A Ge atom occupying an O lattice site (site 2 of 2) in Cu₄O₃ [I4₁/amd, tetragonal] (8.33% Ge substitution) was studied in DFT-r2SCAN, where its density of states within about 0.4 eV of the Fermi level equals 0.203 states/eV per atom, its spin polarisation near the Fermi level equals -30.35 %, its net spin moment of the cell equals 5.969 μB and its largest spin moment on one atom equals 0.621 μB. Within DFT-PBEsol, a neutral vacancy on the Se sublattice (site 1 of 2) in La₅PSe₄ [I4/mmm, tetragonal] (30 atoms/cell) is found to have a density of states within about 0.4 eV of the Fermi level of 0.591 states/eV per atom. A Se atom occupying a S lattice site (next to 1 Mg and 3 Ti) in Mg₂ScTi₃S₈ [R3̄m, rhombohedral] (1 of 16 replaced) was studied in r²SCAN+SOC (remark: doubtful: the average over energy may be far from the value at the Fermi level itself, and can even change the other way), where its density of states within about 0.4 eV of the Fermi level equals 0.638 states/eV per atom. Ca2Pt7GaSi3 [I-4m2] was studied in DFT (LDA), where its density of states within about 0.4 eV of the Fermi level equals 0.289 states/eV per atom. A Be atom occupying a Cu lattice site in Ba₂CuO₃ [Immm, orthorhombic] (1 of 5 replaced) was studied in HISS (remark: doubtful: a missing or small moment may come from starting with too little spin, or none), where its density of states within about 0.4 eV of the Fermi level equals 0.001 states/eV per atom. Within mBEEF, a neutral Sn antisite on the Ag site (site 1 of 2) in Ag₆InSn [P6̄m2, hexagonal] (24 atoms/cell) (remark: doubtful) is found to have a density of states within about 0.4 eV of the Fermi level of 0.288 states/eV per atom. Within r²SCAN+rVV10, Pd substituting for Co in TaCoAl5 [P4/mmm] (1 in 4) is found to have a density of states within about 0.4 eV of the Fermi level of 0.446 states/eV per atom. Mg4GaPb [P4/mmm] was studied in MS-PBEl, where its density of states within about 0.4 eV of the Fermi level equals 0.339 states/eV per atom. Ca4Ga2N [I41/amd] was studied in DFT-r2SCAN, where its density of states within about 0.4 eV of the Fermi level equals 0.347 states/eV per atom, its shear modulus (Hill average) equals 34.79 GPa, its Young's modulus (Hill average) equals 84.64 GPa, its elastic constant C11 equals 102.0 GPa, its elastic constant C12 equals 29.99 GPa and its elastic constant C13 equals 27.80 GPa. Within WC, double perovskite Ba₂CaReO₆ [I4/m, tetragonal] is found to have a density of states within about 0.4 eV of the Fermi level of 0.437 states/eV per atom. Within DFT-PBEsol, a neutral vacancy on the Pt sublattice (next to 2 Co, 8 Pt and 2 Sn) in CoPt₆Sn [P4/mmm, tetragonal] (32 atoms/cell) is found to have a density of states within about 0.4 eV of the Fermi level of 0.993 states/eV per atom, a spin polarisation near the Fermi level of -1.47 % and a largest spin moment on one atom of 2.204 μB. Within DFT-r2SCAN, a neutral Y antisite on the Sc site in YSc₄ [C2/m, monoclinic] (30 atoms/cell) is found to have a density of states within about 0.4 eV of the Fermi level of 1.741 states/eV per atom. Ir₃Rh₅Sn₄ [Pm, monoclinic] was studied in DFT-PBEsol, where its density of states within about 0.4 eV of the Fermi level equals 0.664 states/eV per atom, its shear modulus (Hill average) equals 74.57 GPa, its Young's modulus (Hill average) equals 201.1 GPa, its energy of mixing from Rh2Sn and Ir2Sn in the Pnma structure equals 3.192 meV/atom, its Poisson's ratio (Hill average) equals 0.348 and its longitudinal speed of sound in a polycrystal equals 4.806 km/s. Within DFT-HSE06, Zr₂CoPt₃Si₄ [P4̄m2, tetragonal] is found to have a density of states within about 0.4 eV of the Fermi level of 0.204 states/eV per atom and a spin polarisation near the Fermi level of 10.14 %. Within DFT-HSE06, Ba₂LaAu [P4mm, tetragonal] is found to have a density of states within about 0.4 eV of the Fermi level of 1.040 states/eV per atom. A neutral vacancy on the Al sublattice in MnFeAl₂ [Fm3̄m, cubic] (32 atoms/cell) was studied in HISS, where its density of states within about 0.4 eV of the Fermi level equals 0.265 states/eV per atom, its spin polarisation near the Fermi level equals -15.08 % and its largest spin moment on one atom equals 3.923 μB. A Sb atom occupying a Ta lattice site in Ta₂Pt₃S₂Se₈ [P1̄, triclinic] (1 of 4 replaced) was studied in rVV10, where its density of states within about 0.4 eV of the Fermi level equals 0.283 states/eV per atom. Within DFT-HSE06, Cu₂Ag₃PdSn₂ [Pm, monoclinic] is found to have a density of states within about 0.4 eV of the Fermi level of 0.267 states/eV per atom. Within r²SCAN+D3(BJ)-ATM, VCu₄Ru₄ [I4/mmm, tetragonal] is found to have a density of states within about 0.4 eV of the Fermi level of 0.862 states/eV per atom. A neutral Al antisite on the Ti site in TiRhCuAl [F4̄3m, cubic] (32 atoms/cell) was studied in r²SCAN+D3(BJ), where its density of states within about 0.4 eV of the Fermi level equals 0.594 states/eV per atom. HfRh6Al5 [C2/m] was studied in optB86b-vdW, where its density of states within about 0.4 eV of the Fermi level equals 0.409 states/eV per atom. Within r²SCAN+SOC, Ta₄AlSi [I422, tetragonal] is found to have a density of states within about 0.4 eV of the Fermi level of 0.540 states/eV per atom. A Sb atom occupying a Bi lattice site (site 1 of 2) in Ni₂InBi [P6̄m2, hexagonal] (1 of 9 replaced) was studied in DFT-HSE06, where its density of states within about 0.4 eV of the Fermi level equals 0.395 states/eV per atom. TaMn₂Al [Fm3̄m, cubic] was studied in DFT-PBEsol, where its density of states within about 0.4 eV of the Fermi level equals 0.775 states/eV per atom, its spin polarisation near the Fermi level equals -72.69 %, its largest spin moment on one atom equals 1.130 μB, its magnetocrystalline anisotropy (positive for an easy axis) equals 0.000 meV/atom, its magnetocrystalline anisotropy per volume (positive for an easy axis) equals 0.000 MJ/m³ and its orbital moment of the most magnetic element equals 0.021 μB. Within DFT-HSE06, a Zn atom occupying a Ga lattice site in MnGaGe [P4/nmm, tetragonal] (1 of 8 replaced) is found to have a density of states within about 0.4 eV of the Fermi level of 0.249 states/eV per atom, a spin polarisation near the Fermi level of -0.43 %, a net spin moment of the cell of 29.67 μB and a largest spin moment on one atom of 3.992 μB. Within DFT (LDA), Pt substituting for Ni (site 4 of 4) in Ni9GeSb2 [P4/mmm] (5.56% Pt) is found to have a density of states within about 0.4 eV of the Fermi level of 0.686 states/eV per atom. Within r²SCAN+D3(BJ), a Ta atom occupying a Hf lattice site (site 2 of 2) in Hf₄ZnGeC₂ [P6̄m2, hexagonal] (1 of 16 replaced) is found to have a density of states within about 0.4 eV of the Fermi level of 0.356 states/eV per atom. Within DFT-PBEsol, Nb₄Ru [C2/m, monoclinic] is found to have a density of states within about 0.4 eV of the Fermi level of 0.667 states/eV per atom. Within WC, HfNb₇Al₂C₆ [P3m1, trigonal] is found to have a density of states within about 0.4 eV of the Fermi level of 0.249 states/eV per atom. A Zn atom occupying an Al lattice site in antiperovskite Ce₃AlC (1 of 8 replaced) was studied in DFT-PBEsol, where its density of states within about 0.4 eV of the Fermi level equals 2.932 states/eV per atom, its spin polarisation near the Fermi level equals 21.63 % and its largest spin moment on one atom equals 0.277 μB. A Br atom occupying a Se lattice site (site 1 of 3) in Cr₇Se₈ [C2/m, monoclinic] (1 of 16 replaced) was studied in DFT-PBEsol, where its density of states within about 0.4 eV of the Fermi level equals 0.606 states/eV per atom, its spin polarisation near the Fermi level equals 5.01 %, its net spin moment of the cell equals 7.361 μB and its largest spin moment on one atom equals 3.084 μB. K substituting for Y in ThSi2-type YSi2 [I41/amd] (25% K) was studied in DFT (LDA), where its density of states within about 0.4 eV of the Fermi level equals 0.367 states/eV per atom.